First-principles data

Cu1 La2 Ni4 P3 (No. 115); DFT (r2SCAN); principal component of the electric field gradient at the lanthanum site -1.67 ×10²¹ V/m²; ηQ(La) 0.13; La NQCC (absolute value) 8.30 MHz; highest ν_NQR(La) 1.78 MHz; principal component of the electric field gradient at the copper site 3.47 ×10²¹ V/m²; ηQ(Cu) 0.00
Fe1 Mn2 Rh1 (No. 119); DFT (r2SCAN); unscreened Drude plasma energy 3.76 eV; minimum unscreened ħω_p over polarizations 3.30 eV; lowest plasmon energy 10.99 eV; solar absorptance at zero transmittance 41 %; luminous transmittance of a 10 nm thick film 17 %; hyperbolic bandwidth 0.00 eV
Br1 Cs2 N2 (No. 12); r2SCAN+rVV10; volume 33.8 A^3/atom
Pr2Pd2O5 (P42/m); DFT (r2SCAN); electron density-of-states effective mass 1.4 m_e; effective density of states for electrons at room temperature 4.1e+19 per cm³; ΔE to next CB 1.03 eV; hole effective mass 5.4 m_e; valence-band density-of-states effective mass 9.1 m_e; NV (300 K) 6.8e+20 per cm³